First-principles data

PET-MAD gives As2TeY3 (P-3m1, no. 164) (temperature: 1200) a thermal expansion anisotropy (α_max − α_min along the cell axes) from 300 K to 1200 K in MD with a universal potential of 1.8 ppm/K.

PET-MAD predicts that Sc5Te6 (C2/m) (temperature: 1200) has a thermal expansion anisotropy (α_max − α_min along the cell axes) from 300 K to 1200 K in MD with a universal potential of 0.6 ppm/K.